Simulation summary

HfO2(-111) (monoclinic, clean surface), surface Hf atom (bonded to 6 O, and to O of the adsorbate; 1.4 Å below the adsorbate-free surface's top heavy atom; one of 2 alike) beside reacted EtCOOH (split into C3H5O2 (on Hf) and H (on O)), areal coverage of 0.76 per square nanometer
functional: r2SCAN on r2SCAN+rVV10 geometries
remark: other products may be lower
Bader effective charge of hafnium in the ground state: 2.65 e
atoms-in-molecules (AIM) charge on Hf with the core vacancy present and its charge counted: 2.79 e
highest minus lowest initial-state Hf 4f7/2 core-level shift (CLS) among like atoms: 0.19 eV

amorphous HfO2 layer between (111)-oriented TiN electrodes with an additional 5.2 oxygen atoms per square nanometre, Hf atom (bonded to 6 O at 2.08 to 2.22 Å; 2.9 Å into the amorphous HfO2 from the electrode's outer plane) in a stack
functional: r2SCAN
remark: one small model of the interface; the stack has a lower, rebuilt form
Bader atomic charge Q_B(Hf) in the electronic ground state: 2.58 e
occupancy gain of the atom carrying the core hole (states within about ±1 eV of E_F): 0.72